Calculated properties

crystal  space group  functional  result
La2MnCo3P4  P-4m2  DFT (r2SCAN)  min. optical phonon freq. at Γ (imag. as negative) 104.2 1/cm
Ba2F6Fe  No. 139  mBEEF  net spin moment 0.44 μB per atom